First-principles data

formula	space group	system	theory	workfunction [eV]
RuRh8	I4/mmm	(100) surface, 4.0 Å film	DFT-PBEsol	4.51
Hf2NbAg	P4/mmm	(110) surface, 9.5 Å film	r2SCAN+D3(BJ)+SOC	4.21
(110)-oriented tetragonal YbAu2 surface	I4/mmm, tetragonal	t_film = 12.9 Å	DFT (r2SCAN)	3.42
BaIr2Sn2	-	(010) thin film, thickness ≈ 12 Å, indices referred to the ordered cell, Si substituted for the outermost Sn	DFT-PBEsol	3.86
(100)-oriented tetragonal CaAl4 surface	I4/mmm, tetragonal	t_film = 10.7 Å	DFT (r2SCAN)	3.88
VNi5	C2/m	(110) surface, 12.5 Å film	DFT (r2SCAN)	4.81
(10-11)-oriented trigonal Hf10Ga6N surface	P-31m, trigonal	t_film = 8.7 Å	hybrid DFT (HSE06)	3.56
(100)-oriented tetragonal MgLaPdSi2 surface	I-4m2, tetragonal	t_film = 12.5 Å	DFT (r2SCAN)	3.77